Calculated properties

When CaIn2S4 in Cccm (at the lattice parameters of CaGa2S4) is calculated with r²SCAN+D3(BJ)-ATM, the computed band gap Eg is 2.69 eV. In the lab, unstrained CaIn2S4 (Fd-3m) shows an optical gap of 2.03 eV (powder, direct, hydrothermal microspheres, UV-Vis DRS Tauc plot).
We ran DFT (PBEsol) on Ga3P2As in C222 (remark: without LO-TO splitting) and found that its highest phonon wavenumber at q = 0 (without LO–TO splitting) is 365 1/cm.
When AlGa3O4F4 in P-6m2 is calculated with HISS+SOC, the computed band gap Eg is 6.04 eV.
We ran TM on NaYO2 in P6_3/mmc (under uniaxial strain of +2% in the [11-20] direction) and found that its computed lowest direct bandgap is 3.894 eV.
We ran DFT (PBEsol) on Co2WSi6 in C222 and found that its cell volume per atom is 12.4 Å³ per atom.
When Si6CSn3Ge2 in C2 is calculated with DFT-LDA, the average DOS within approximately ±0.4 eV of the Fermi level is 0.116 states/eV per atom.
When AuPS2 in Pm (+2% biaxial strain in the (100) plane, other dimensions held) is calculated with HSE06+D3, the computed band gap Eg is 1.44 eV.
When Li2TlAsI6 in R-3 is calculated with WC, the cell volume per atom is 36.1 Å³ per atom.
We ran DFT-LDA on Be4Se3O in P-43m and found that its me* is 0.39 mₑ.
We ran HSE06 hybrid DFT on Rb5H4Cl in Immm (remark: doubtful) and found that its hole eff. mass (directional harmonic avg.) is 1.645 mₑ.
We ran DFT (PBEsol) on GaAl3N2P2 in Pm (+1.5% uniaxial strain along [001]) and found that its cell volume per atom is 15.0 Å³ per atom.
When Ta4C in I4_1/amd is calculated with HSE06 hybrid DFT, the lowest q = 0 optical phonon frequency ν_opt (minus sign if imaginary) is 42.30 1/cm.
When Mo2H in C2/m (at the lattice parameters of V2H) is calculated with HSEsol, the computed band gap Eg is 0.00 eV.
When CaGd2InS in P4/mmm is calculated with MS0 (remark: not the ground state), the computed band gap Eg is 0.00 eV.
We ran HISS+SOC on Ba3S2Se in P-3m1 (at the lattice parameters of Pb3S2Se) and found that its computed band gap Eg is 2.51 eV.
When MgHg4SeTe4 in R3m is calculated with r2SCAN meta-GGA, the cell volume per atom is 33.8 Å³ per atom.
When InBiS2 in P2/c (at the lattice parameters of AlBiS2) is calculated with HSE06 hybrid DFT, the average DOS within approximately ±0.2 eV of the Fermi level is 0.086 states/eV per atom.
We ran PET-MAD-S 1.6 (machine-learned potential) on AlNbO4 in P2/c (remark: without LO-TO splitting) and found that its highest phonon wavenumber at q = 0 (without LO–TO splitting) is 833 1/cm.
When ZnGaSbTe in R3m is calculated with r2SCAN meta-GGA, the volumetric mass density is 5.548 g/cm³, the mean nearest-neighbor separation is 2.638 Å, the lattice parameter along the a axis is 4.327 Å, the c is 21.29 Å and the average Zn-site bond length (4 nearest neighbors) is 2.656 Å.
We ran r2SCAN meta-GGA on TaFeNiAl in F-43m and found that its total magnetic moment per atom is 0.50 μB per atom.
When Nb3Rh2Pt in P4/mmm is calculated with r2SCAN meta-GGA (remark: doubtful), the Drude plasma energy ħω_p along the c axis is 6.221 eV.
We ran HSE06 hybrid DFT on Fr2NaGaF6 in Fm-3m and found that its cell volume per atom is 17.7 Å³ per atom.
When GaAlInB2N5 in Cm (-0.8% isotropic strain within the (001) plane) is calculated with DFT (PBEsol), the cell volume per atom is 9.3 Å³ per atom.
We ran DFT (PBEsol) on Fr2Ag3Cl5 in C2/m and found that its lowest q = 0 optical phonon frequency ν_opt (minus sign if imaginary) is -50.91 1/cm, its ⟨ε∞⟩ is 3.664 and its directionally averaged long-wavelength refractive index is 1.914.
When YZrSb2 in R-3m is calculated with HSE06 hybrid DFT, the lowest q = 0 optical phonon frequency ν_opt (minus sign if imaginary) is 126.0 1/cm.
We ran vdW-DF-C09 on Ta2Co in I4/mcm and found that its average DOS within approximately ±0.4 eV of the Fermi level is 0.929 states/eV per atom.
When Hf2TaIn in P4/mmm is calculated with DFT (PBEsol), the intrinsic resistivity at 300 K is 42.1 micro-ohm cm.
We ran r2SCAN meta-GGA on Mg6IrPd2 in P-3m1 and found that its phonon resistivity ρph perpendicular to c at T = 300 K is 8.930 micro-ohm cm, its phonon-induced electrical resistivity in the c direction at 300 K is 10.43 micro-ohm cm, its electron-phonon interaction constant lambda is 0.241 and its electronic MFP λe (T = 300 K) is 17.60 nm.
When Na2NiO2 in R-3m is calculated with DFT (PBEsol), the lowest q = 0 optical phonon frequency ν_opt (minus sign if imaginary) is 117.7 1/cm.
We ran GFN1-xTB (tight binding) on GeSi3 in R-3 and found that its average DOS within approximately ±0.2 eV of the Fermi level is 0.140 states/eV per atom.
When Mo2ZrN in Cmmm is calculated with HSE06 hybrid DFT, the computed band gap Eg is 0.00 eV.
When BaMgGa in P4/nmm is calculated with vdW-DF3-opt1, the computed band gap Eg is 0.00 eV.